DFT results

LAK ΔSCF on r2SCAN geometries predicts that an In atom (neighbours O at 2.13, 2.13, 2.20, 2.23 and 2.34 Å; H at 1.84 Å; nearest metal Ga at 3.03 Å; 1.84 Å from the defect) at interstitial H (charge -1; as H on metal; nearest metals In at 1.8 Å, Ga at 2.1 Å, Ga at 3.1 Å, Ga at 3.4 Å and Ga at 3.7 Å) in In-Ga-O in the amorphous phase (In:Ga at. ratio 1:2) (remark: not checked against measurements; a learned potential made the glass; usually not the lowest form at this charge; without the cell's charged background, about 0.2 eV higher per unit of positive charge) has an In 3d core-level binding energy shift relative to the In average in the defect-free film of -0.75 eV. r2SCAN-D4//ωB97X-D3(BJ) gives the gas-phase reaction Si(CH3)3(NHSi(CH3)3) + C6H5OH → Si(CH3)3(OC6H5) + Si(CH3)3(NH2) (second reactant: a molecular model of a phenolic hydroxyl; surface modeled: an oxidised carbon mask, or a resist) (remark: not checked against measurements; part of the path wasn't followed, so the barrier may be higher) a 298 K activation enthalpy for the singlet channel measured from the separated-reactant asymptote of 71.9 kJ/mol. optB88-vdW//rev-vdW-DF2 predicts that an adlayer of atomic I on Co/Si-terminated CoSi2(110) (1.21 nm² cell) (remark: not checked against measurements) has a ΔEf per adsorbate at 0.8 nm^-2 vs. I2(g), mean of -1.48 eV, a ΔEf per adsorbate at 1.6 nm^-2 vs. I2(g), mean of -1.46 eV, a ΔEf per adsorbate at 2.5 nm^-2 vs. I2(g), mean of -1.47 eV, a ΔEf per adsorbate at 3.3 nm^-2 vs. I2(g), mean of -1.47 eV, a ΔEf per adsorbate at 4.1 nm^-2 vs. I2(g), mean of -1.48 eV and a ΔEf per adsorbate at 4.9 nm^-2 vs. I2(g), mean of -1.47 eV. scalar-relativistic r2SCAN gives a homonuclear pair of neutral xenon atoms in isolation (lowest electronic state found, head-on collision, by centre-of-mass energy) (remark: this method missed its lab check on noble gases' repulsion below 80 eV) a r_min(E = 1 eV) of 3.010 Å, a r_min(E = 3 eV) of 2.640 Å, a r_min(E = 10 eV) of 2.208 Å, a r_min(E = 30 eV) of 1.802 Å, a r_min(E = 100 eV) of 1.377 Å and a r_min(E = 300 eV) of 1.047 Å. r2SCAN gives Al₂O₃ (aluminium oxide) in R-3c, #167 (corundum-type structure, in compression along [10-10], other stresses relaxed) a length of the most stretched Al–O bond at 0% compressive strain of 1.855 Å, a length of the most stretched Al–O bond at 0.8% compressive strain of 1.858 Å, a length of the most stretched Al–O bond at 2% compressive strain of 1.862 Å, a length of the most stretched Al–O bond at 4% compressive strain of 1.868 Å, a length of the most stretched Al–O bond at 6% compressive strain of 1.873 Å and a length of the most stretched Al–O bond at 8% compressive strain of 1.879 Å. DD-RSH-CAM predicts that a Cᵢ center in GaSb (gallium(III) antimonide) (remark: an unsure finite-size correction; a lower state may be missing; not converged with the cell's size; unreliable, as a larger cell changes the relaxation energy greatly; this method missed its lab check on levels) has a relaxation energy E_rel (hole capture, initial charge -1) of 0.81 eV and a ⟨ħω⟩ (h⁺ capture, initial q = -1) of 16 meV. RPBE//r2SCAN+rVV10 predicts that S/Ni(111) with 6.4 S atoms nm⁻² adsorbed on the originally clean surface (0.62 nm² cell) (remark: its electronic state is in doubt; r2SCAN+rVV10 missed its lab check on level shifts) has a work function Φ of 5.25 eV and a work function change upon surface modification of 0.33 eV. harmonic transition-state theory on RPBE//rev-vdW-DF2 gives H₂* → 2 H* on O-precovered Ru(0001) (11.8 O/nm²) (1.02 nm² cell) (remark: a stray imaginary mode, so a lower structure may lie near) a log10(kf/s⁻¹) at 200 °C of 5.2, a log10(kf/s⁻¹) at 300 °C of 6.0 and a log10(kf/s⁻¹) at 400 °C of 6.5. RPBE//rev-vdW-DF2 gives AlI₂ adsorbate on Al₃Ti(110), Al-terminated (remark: the same calculation in rev-vdW-DF2 missed its lab check) a reaction energy of formation from solid aluminum, gaseous HI and gaseous H₂ of -2.91 eV. LAK on r2SCAN geometries predicts that an O atom (bonded to 2 In, 1 Ga and 1 Zn; 3.61 Å from the defect) at interstitial H (charge -1; as H on metal; nearest metals In at 1.9 Å, In at 2.0 Å, Ga at 2.8 Å, Ga at 3.0 Å and In at 3.3 Å) in a-In–Ga–Zn–O with cation ratio In:Ga:Zn = 2:2:1 (remark: such values missed their lab check; a learned potential made the glass; usually not the lowest form at this charge) has a ¹⁷O quadrupole coupling C_Q (eQV_zz/h) of -1.74 MHz. scalar-relativistic LDA predicts that the S + Hg system (two neutral atoms in free space) (lowest electronic state found, relative to the separate atoms) (remark: not checked against measurements) has a two-body interaction energy at 0.7 Å separation of 607.2 eV, a two-body interaction energy at 0.8 Å separation of 365.6 eV, a two-body interaction energy at 0.9 Å separation of 222.0 eV, a two-body interaction energy at 1 Å separation of 137.3 eV, a two-body interaction energy at 1.1 Å separation of 86.44 eV and a two-body interaction energy at 1.2 Å separation of 54.89 eV. r2SCAN + Landauer transport predicts that the Σ33 (714)[11-2] symmetric tilt grain boundary in fcc Cu (remark: this method missed its lab check) has a Sharvin-corrected specific resistance of 0.128 fΩ m², an average reflection probability R of 12.9 % and a Landauer conductance divided by cross-sectional area of 1.007 ×10¹⁵ S/m². r2SCAN+rVV10 gives the 180° domain wall on (10-10) in wurtzite CdSe (the zigzag inversion boundary IDB*, at +3% biaxial strain across the polar axis) (remark: not checked against measurements) a wall energy of 80 mJ/m², a Peierls energy barrier for one-step translation of the whole domain wall of 128.1 mJ/m² and a ΔP between the adjacent domains of 88.8 μC/cm2. r2SCAN ΔSCF gives an In atom (with a share of the trapped electrons; neighbours O at 2.13, 2.21, 2.29 and 2.36 Å; nearest metal Zn at 2.83 Å; 1.67 Å from the defect) at an O vacancy (charge 0; the missing O was bonded to 2 In and 1 Zn; nearest metals Zn at 1.7 Å, In at 1.7 Å, In at 2.1 Å, In at 3.2 Å and In at 3.4 Å) in In-Zn-O in the amorphous phase (In:Zn at. ratio 1:1) (remark: not checked against measurements; a learned potential made the glass) an In 3d core-level binding energy shift relative to the In average in the defect-free film of -0.07 eV. PBEsol on r2SCAN geometries gives a single interstitial W atom in a-W₂C (relaxed from the largest voids, mean over sites) (remark: the same calculation in r2SCAN missed its lab check; a learned potential made the glass; the glass settled further at some sites; a lower path may be missing; some hops don't start from their lowest state; single hops understate the barrier to diffusion) an activation energy of the lowest-barrier elementary jump of 1.97 eV and a formation energy of the saddle-point configuration of the lowest-barrier hop, with μ_W = E(bulk W) of 2.91 eV. scalar-relativistic ωB97M-V gives the Na + Cs system (two neutral atoms in free space) (lowest electronic state found, head-on collision, by centre-of-mass energy) (remark: not checked against measurements; the basis may hold a barely bound electron too tightly) a r_min(E = 3000 eV) of 0.351 Å.